bare alpha-Al₂O₃ (0001), surface O atom (bonded to 3 Al, and to Si of the adsorbate; 0.1 Å below the adsorbate-free surface's top heavy atom; one of 2 alike) beside the adsorbed product of the step SiH3* → SiH2* + H* (earlier: SiH3(NiPr2) dissociates at its bond to NiPr2), surface coverage 0.73 nm⁻²
functional: r²SCAN+rVV10
remark: the product may have lower forms
shortest bond length O-Al: 1.79 Å
longest bond length O-Al: 1.99 Å
bond length O-Si (to the adsorbate): 1.90 Å